non-crystalline In–Ga–Zn oxide with [In]:[Ga]:[Zn] = 1:2:1, Ga atom (bonded to 5 O; 2.52 Å from the defect) at interstitial H (charge -1; as a hydroxyl; nearest metals Ga at 2.5 Å, Ga at 2.5 Å, Ga at 2.8 Å, In at 2.8 Å and In at 3.0 Å)
functional: LAK on r2SCAN geometries
remark: such values missed their lab check; a learned potential made the glass; it may ionize in a larger cell; metals trap two of the electrons, and in HSE06 such forms are almost never as stable as charge +1; includes a lasting rearrangement of the glass
C_Q(⁷¹Ga): 23.8 MHz

amorphous In-Ga oxide (In:Ga = 1:5), Ga atom (bonded to 5 O; 3.93 Å from the defect) at an O vacancy holding two H (charge 0; as two H on metals; the missing O was bonded to 1 In and 2 Ga; nearest metals Ga at 1.6 Å, Ga at 2.1 Å, In at 2.4 Å, Ga at 3.2 Å and Ga at 3.6 Å)
functional: HSE06 on r2SCAN geometries
remark: such values missed their lab check; a learned potential made the glass
C_Q(⁷¹Ga): 8.8 MHz

amorphous gallium-zinc oxide (2:1 Ga:Zn), Ga atom (with a share of the trapped electrons; neighbours O at 1.88, 1.89 and 1.93 Å; nearest metal Ga at 2.56 Å; 1.65 Å from the defect) at an O vacancy (charge 0; the missing O was bonded to 2 Ga and 1 Zn; nearest metals Ga at 1.4 Å, Ga at 1.6 Å, Zn at 2.4 Å, Ga at 3.1 Å and Ga at 3.3 Å)
functional: LAK on r2SCAN geometries
remark: such values missed their lab check; a learned potential made the glass
C_Q(⁷¹Ga): 13.9 MHz
η_Q: 0.61

amorphous Ga-Zn oxide (Ga:Zn = 5:1), Ga atom (bonded to 4 O; 3.62 Å from the defect) at an O vacancy holding one H (charge +1; as H on metal; the missing O was bonded to 2 Ga and 1 Zn; nearest metals Ga at 1.6 Å, Zn at 2.3 Å, Ga at 2.8 Å, Ga at 2.8 Å and Ga at 3.2 Å)
functional: LAK on r2SCAN geometries
remark: such values missed their lab check; a learned potential made the glass
C_Q(⁷¹Ga): 26.6 MHz

amorphous Ga-Zn oxide (Ga:Zn = 1:2), Ga atom (bonded to 5 O; 3.07 Å from the defect) at an O vacancy holding two H (charge +2; as one H on metal and a hydroxyl; the missing O was bonded to 4 Zn; nearest metals Zn at 1.8 Å, Zn at 1.9 Å, Zn at 2.1 Å, Zn at 2.4 Å and Zn at 3.4 Å)
functional: HSE06 on r2SCAN geometries
remark: such values missed their lab check; a learned potential made the glass; the sign means little, as η is near 1
C_Q(⁷¹Ga): 21.6 MHz

non-crystalline In–Ga–Zn oxide with [In]:[Ga]:[Zn] = 2:3:1, Ga atom (bonded to 5 O; 3.99 Å from the defect) at an O vacancy with one H 2.5 Å away (charge -1; as H on metal; the missing O was bonded to 2 In, 1 Ga and 1 Zn; the metals nearest to the vacant site are In at 1.6 Å, Ga at 1.7 Å, Zn at 2.3 Å, In at 2.6 Å and In at 3.5 Å)
functional: HSE06 on r2SCAN geometries
remark: such values missed their lab check; a learned potential made the glass; metals trap two of the electrons, and in HSE06 such forms are almost never as stable as charge +1; the sign means little, as η is near 1
C_Q(⁷¹Ga): -12.7 MHz

amorphous gallium-zinc oxide (1:1 Ga:Zn), Ga atom (bonded to 4 O and 1 H; to 5 O without the defect; 2.10 Å from the defect) at an O vacancy holding one H (charge +1; as H on metal; the missing O was bonded to 2 Ga and 2 Zn; nearest metals Ga at 1.8 Å, Ga at 2.1 Å, Zn at 2.4 Å, Zn at 2.4 Å and Zn at 3.5 Å)
functional: HSE06 on r2SCAN geometries
remark: such values missed their lab check; a learned potential made the glass; the sign means little, as η is near 1
C_Q(⁷¹Ga): -35.7 MHz

amorphous-phase Ga2O3, Ga atom (bonded to 5 O; 3.39 Å from the defect) at interstitial H (charge -1; as a hydroxyl; nearest metals Ga at 2.3 Å, Ga at 2.5 Å, Ga at 2.7 Å, Ga at 2.8 Å and Ga at 3.0 Å)
functional: r2SCAN
remark: such values missed their lab check; a learned potential made the glass; metals trap two of the electrons; includes a lasting rearrangement of the glass
C_Q(⁷¹Ga): 17.5 MHz
η_Q: 0.82

amorphous indium-gallium oxide (2:1 In:Ga), Ga atom (bonded to 4 O; 2.83 Å from the defect) at interstitial H (charge -1; as H on metal; nearest metals In at 1.8 Å, Ga at 2.5 Å, Ga at 2.8 Å, Ga at 2.9 Å and Ga at 3.0 Å)
functional: LAK on r2SCAN geometries
remark: such values missed their lab check; a learned potential made the glass; usually not the lowest form at this charge; includes a lasting rearrangement of the glass
C_Q(⁷¹Ga): 20.5 MHz

non-crystalline In–Ga–Zn oxide with [In]:[Ga]:[Zn] = 1:4:1, Ga atom (bonded to 5 O; 3.84 Å from the defect) at an O vacancy holding one H (charge +1; as H on metal; the missing O was bonded to 1 In, 2 Ga and 1 Zn; nearest metals Ga at 1.8 Å, In at 2.3 Å, Ga at 2.8 Å, Zn at 2.9 Å and Zn at 3.2 Å)
functional: LAK on r2SCAN geometries
remark: such values missed their lab check; a learned potential made the glass
C_Q(⁷¹Ga): -21.4 MHz

non-crystalline In–Ga–Zn oxide with [In]:[Ga]:[Zn] = 3:2:1, Ga atom (bonded to 5 O at 1.85 to 2.15 Å), pristine structure from quench run 6
functional: HSE06 on r2SCAN geometries
remark: such values missed their lab check; a learned potential made the glass
C_Q(⁷¹Ga): -5.9 MHz

amorphous gallium-zinc oxide (1:5 Ga:Zn), Ga atom (bonded to 4 O; 1.84 Å from the defect) at an O vacancy (charge +2; the missing O was bonded to 1 Ga and 2 Zn; nearest metals Ga at 1.8 Å, Zn at 2.1 Å, Zn at 2.5 Å, Zn at 3.2 Å and Zn at 3.6 Å)
functional: HSE06 on r2SCAN geometries
remark: such values missed their lab check; a learned potential made the glass
C_Q(⁷¹Ga): 20.3 MHz

amorphous indium-gallium oxide (1:2 In:Ga), Ga atom (bonded to 4 O; 3.96 Å from the defect) at an O vacancy (charge +2; the missing O was bonded to 1 In and 2 Ga; nearest metals In at 2.4 Å, Ga at 2.5 Å, Ga at 2.6 Å, Ga at 2.8 Å and Ga at 3.2 Å)
functional: r2SCAN
remark: such values missed their lab check; a learned potential made the glass; includes a lasting rearrangement of the glass
C_Q(⁷¹Ga): 17.7 MHz
η_Q: 0.45

non-crystalline In–Ga–Zn oxide with [In]:[Ga]:[Zn] = 3:1:1, Ga atom (bonded to 5 O; to 6 O without the defect; 2.24 Å from the defect) at an O vacancy holding two H (charge +2; as one H on metal and a hydroxyl; the missing O was bonded to 1 In and 2 Ga; nearest metals Ga at 1.9 Å, Ga at 2.2 Å, In at 2.8 Å, In at 3.4 Å and In at 3.5 Å)
functional: HSE06 on r2SCAN geometries
remark: such values missed their lab check; a learned potential made the glass
C_Q(⁷¹Ga): 22.3 MHz

amorphous InGaZnO4, Ga atom (bonded to 5 O; 3.28 Å from the defect) at an O vacancy with one H 3.5 Å away (charge -1; as H on metal; the missing O was bonded to 3 In and 1 Zn; the metals nearest to the vacant site are Zn at 1.5 Å, Zn at 1.7 Å, Zn at 1.8 Å, Zn at 2.4 Å and Zn at 3.2 Å)
functional: r2SCAN
remark: such values missed their lab check; a learned potential made the glass; metals trap two of the electrons, and in HSE06 such forms are almost never as stable as charge +1; includes a lasting rearrangement of the glass
C_Q(⁷¹Ga): -19.2 MHz
η_Q: 0.14

amorphous indium-gallium oxide (3:1 In:Ga), Ga atom (bonded to 4 O; 3.39 Å from the defect) at interstitial H (charge -1; as H on metal; nearest metals Ga at 1.6 Å, In at 2.3 Å, In at 3.0 Å, Ga at 3.4 Å and In at 3.5 Å)
functional: HSE06 on r2SCAN geometries
remark: such values missed their lab check; a learned potential made the glass; usually not the lowest form at this charge; includes a lasting rearrangement of the glass
C_Q(⁷¹Ga): -11.9 MHz

amorphous indium-gallium oxide (1:1 In:Ga), Ga atom (bonded to 5 O; 3.99 Å from the defect) at an O vacancy holding one H (charge +1; as H on metal; the missing O was bonded to 3 In and 1 Ga; nearest metals In at 2.5 Å, In at 2.5 Å, In at 2.7 Å, Ga at 2.7 Å and In at 3.0 Å)
functional: LAK on r2SCAN geometries
remark: such values missed their lab check; a learned potential made the glass; includes a lasting rearrangement of the glass
C_Q(⁷¹Ga): 18.2 MHz

non-crystalline In–Ga–Zn oxide with [In]:[Ga]:[Zn] = 1:3:6, Ga atom (bonded to 4 O; 3.26 Å from the defect) at an O vacancy (charge +2; the missing O was bonded to 2 Ga and 1 Zn; nearest metals Ga at 1.6 Å, Ga at 2.0 Å, Zn at 2.4 Å, Ga at 3.3 Å and Zn at 3.3 Å)
functional: HSE06 on r2SCAN geometries
remark: such values missed their lab check; a learned potential made the glass; includes a lasting rearrangement of the glass; the sign means little, as η is near 1
C_Q(⁷¹Ga): 16.4 MHz

non-crystalline In–Ga–Zn oxide with [In]:[Ga]:[Zn] = 2:1:3, Ga atom (bonded to 4 O at 1.82 to 1.88 Å), pristine structure from quench run 7
functional: r2SCAN
remark: such values missed their lab check; a learned potential made the glass
C_Q(⁷¹Ga): -6.4 MHz
η_Q: 0.53

non-crystalline In–Ga–Zn oxide with [In]:[Ga]:[Zn] = 2:1:2, Ga atom (bonded to 4 O; 3.42 Å from the defect) at an O vacancy (charge +2; the missing O was bonded to 2 In and 1 Zn; nearest metals In at 2.3 Å, Zn at 2.6 Å, Zn at 2.8 Å, In at 2.9 Å and Zn at 3.2 Å)
functional: r2SCAN
remark: such values missed their lab check; a learned potential made the glass
C_Q(⁷¹Ga): 18.4 MHz
η_Q: 0.27

non-crystalline In–Ga–Zn oxide with [In]:[Ga]:[Zn] = 1:3:2, Ga atom (bonded to 4 O at 1.83 to 1.89 Å), pristine structure from quench run 6
functional: HSE06 on r2SCAN geometries
remark: such values missed their lab check; a learned potential made the glass; the sign means little, as η is near 1
C_Q(⁷¹Ga): -14.3 MHz